Ru(0001) fully covered with fcc-site H, surface Ru atom (bonded to 2 H and 9 Ru, and to C of the adsorbate; 0.1 Å above the adsorbate-free surface's top heavy atom) beside intact adsorbed CF2, coverage 0.99 per nm² | r²SCAN ΔSCF on r²SCAN+rVV10 geometries (remark: its lab check passed, but had no case like this; at best metastable, as a reacted form is lower; a bond of the surface opens) | Ru 3d5/2 core-level binding energy (CLBE, Fermi-level reference, aligned to one measured peak) 279.87 eV | ruthenium 3d5/2 core-electron binding energy shift (ΔCEBE) from the same level in the substrate -0.12 eV | initial-state term of ΔE$_B$(Ru 3d5/2) relative to the substrate line -0.18 eV | final-state component of the Ru 3d5/2 CLS (referenced to the substrate line) 0.06 eV